amorphous Al2O3 with 7.2 OH per nm², carrying the product of MoF6 → MoF5* + F* (with one of the surface's O pulled off it and onto the Mo in the product's settled form, so that the unit has no bond to the surface), reaction MoOF5* + H2 → MoHOF4* + HF, 1.11 nm² cell, gas at 10 Pa | transition-state theory on r²SCAN+rVV10 (remark: not checked against measurements; one patch of a glass that a learned potential made; the precursor's own reaction is doubtful; the slab has a lower form) | common logarithm of the net per-site reaction rate in s⁻¹ at 150 °C, competition from other reactions ignored -16.3 | common logarithm of the net per-site reaction rate in s⁻¹ at 250 °C, competition from other reactions ignored -12.7 | common logarithm of the net per-site reaction rate in s⁻¹ at 350 °C, competition from other reactions ignored -10.3 | common logarithm of the net per-site reaction rate in s⁻¹ at 450 °C, competition from other reactions ignored -8.5
amorphous HfO2 with 6.7 OH per nm², reaction C5H7O2* + H* → Hacac at a full inhibitor layer of acetylacetone (enol) (bound by Hacac + OH* → C5H7O2* + H2O; 3.3 per nm²), 1.19 nm² cell | transition-state theory on r²SCAN+rVV10 (remark: this method missed its lab check on layers' densities and losses; one patch of a glass that a learned potential made; the loss may only thin the layer) | common logarithm of the net per-site reaction rate in s⁻¹ at 150 °C, competition from other reactions ignored -12.2 | common logarithm of the net per-site reaction rate in s⁻¹ at 250 °C, competition from other reactions ignored -6.1 | common logarithm of the net per-site reaction rate in s⁻¹ at 350 °C, competition from other reactions ignored -2.0 | common logarithm of the net per-site reaction rate in s⁻¹ at 450 °C, competition from other reactions ignored 0.9
a-SiO2 (4.1 OH/nm²), reaction O-H* + RuO4 → O-RuO3(OH)* at a full inhibitor layer of butyltrihydroxysilane (bound by Si(nBu)(OH)3 + H* → SiC4H11O2* + H2O; 2.8 per nm²), less one molecule per cell,, 1.45 nm² cell, gas at 10 Pa | transition-state theory on r²SCAN+rVV10 (remark: not checked against measurements; one patch of a glass that a learned potential made; the product can fall back, so it assumes a further step that takes 1 s; the slab has a lower form; with estimated vibrations) | common logarithm of the net per-site reaction rate in s⁻¹ at 150 °C, competition from other reactions ignored -16.0 | common logarithm of the net per-site reaction rate in s⁻¹ at 250 °C, competition from other reactions ignored -15.3 | common logarithm of the net per-site reaction rate in s⁻¹ at 350 °C, competition from other reactions ignored -14.7
β-Si3N4(0001) surface with OH and NH densities of 6.0 and 6.0 nm⁻², respectively, reaction O-H* + MoO2Cl2 → O-MoO2Cl* + HCl at a full inhibitor layer of bis(dimethylamino)dimethylsilane (bound by SiMe2(NMe2)2 + H* → SiC4H12N* + C2H7N; 2.0 per nm²), less one molecule per cell,, 1.50 nm² cell, gas at 10 Pa | transition-state theory on HSE06-D3(BJ)//r²SCAN+rVV10 (remark: not checked against measurements; the slab has a lower form; with estimated vibrations) | common logarithm of the net per-site reaction rate in s⁻¹ at 250 °C, competition from other reactions ignored 0.4 | common logarithm of the net per-site reaction rate in s⁻¹ at 400 °C, competition from other reactions ignored 0.3 | common logarithm of the net per-site reaction rate in s⁻¹ at 550 °C, competition from other reactions ignored 0.3
bare TiN(100) slab, reaction Ru(tmm)(CO)3 → Ru(tmm)(CO)2* + CO* (Ru(tmm)(CO)3 = tricarbonyl(trimethylenemethane)ruthenium), 1.16 nm² cell, gas at 10 Pa | transition-state theory on r²SCAN+rVV10 (remark: this method missed its lab check on sticking probabilities; the product can fall back, so it assumes a further step that takes 1 s) | common logarithm of the net per-site reaction rate in s⁻¹ at 150 °C, competition from other reactions ignored 1.5 | common logarithm of the net per-site reaction rate in s⁻¹ at 250 °C, competition from other reactions ignored 0.6 | common logarithm of the net per-site reaction rate in s⁻¹ at 350 °C, competition from other reactions ignored -1.6 | common logarithm of the net per-site reaction rate in s⁻¹ at 450 °C, competition from other reactions ignored -3.2
clean ruthenium (0001) surface, reaction Ru(tmm)(CO)3 → Ru(tmm)(CO)2* + CO* (Ru(tmm)(CO)3 = tricarbonyl(trimethylenemethane)ruthenium) at a full inhibitor layer of C6H6 (bound by C6H6 → C6H6*; 2.5 per nm²), 1.57 nm² cell, gas at 10 Pa | transition-state theory on r²SCAN+rVV10 (remark: not checked against measurements; from a constrained structure, not a true saddle; includes a rearrangement of the surface; the inhibitors move aside, over an unknown barrier; the top may be a constrained point on the way into the layer; with estimated vibrations) | common logarithm of the net per-site reaction rate in s⁻¹ at 150 °C, competition from other reactions ignored -14.0 | common logarithm of the net per-site reaction rate in s⁻¹ at 250 °C, competition from other reactions ignored -11.5 | common logarithm of the net per-site reaction rate in s⁻¹ at 350 °C, competition from other reactions ignored -9.8
clean tungsten (110) surface, reaction Ta(NMe2)5 → Ta(NMe2)4* + NMe2* (Ta(NMe2)5 = pentakis(dimethylamido)tantalum) at a full inhibitor layer of acetic acid (bound by AcOH → C2H3O2* + ½ H2; 7.4 per nm²), 1.48 nm² cell, gas at 10 Pa | transition-state theory on r²SCAN+rVV10 (remark: not checked against measurements; a surface atom is drawn up, over an unknown barrier; from a constrained structure, not a true saddle; the final products' energy is unknown; the inhibitors move aside, over an unknown barrier; with estimated vibrations) | common logarithm of the net per-site reaction rate in s⁻¹ at 150 °C, competition from other reactions ignored -88.8 | common logarithm of the net per-site reaction rate in s⁻¹ at 250 °C, competition from other reactions ignored -73.0 | common logarithm of the net per-site reaction rate in s⁻¹ at 350 °C, competition from other reactions ignored -62.3
clean molybdenum (110) surface, reaction Ru(EtCp)2 → C14H17Ru* + H* (by C-H scission; Ru(EtCp)2 = bis(ethylcyclopentadienyl)ruthenium) at a full inhibitor layer of bis(dimethylamino)dimethylsilane (bound by SiMe2(NMe2)2 → SiC6H17N2* + ½ H2; 2.0 per nm²), less one molecule per cell,, 1.54 nm² cell, gas at 10 Pa | transition-state theory on optB88-vdW//r²SCAN+rVV10 (remark: not checked against measurements; an unconfirmed saddle; assumes that the H is carried off; the inhibitors move aside, over an unknown barrier; with estimated vibrations) | common logarithm of the net per-site reaction rate in s⁻¹ at 150 °C, competition from other reactions ignored 4.2 | common logarithm of the net per-site reaction rate in s⁻¹ at 250 °C, competition from other reactions ignored 4.1 | common logarithm of the net per-site reaction rate in s⁻¹ at 350 °C, competition from other reactions ignored 4.1